DFT results

Ba2SeTe (Pmmn) by HSE06 -> computed E$_{g}$ (direct) 2.431 eV
SrPd2As2P2 (Immm) by r2SCAN+SOC -> electronic density of states near the Fermi level (within about 0.4 eV) 0.259 states/eV per atom
MgIn$_{9}$Ga$_{2}$ intermetallic (P4/mmm, #123), neutral Ar in an interstitial position, pure-element reservoirs, 24-atom supercell by GGA-PBEsol -> formation energy 1.52 eV
Sc$_{5}$O$_{2}$ (scandium oxide) (P-1, #2) by r²SCAN -> electronic density of states near the Fermi level (within about 0.4 eV) 0.989 states/eV per atom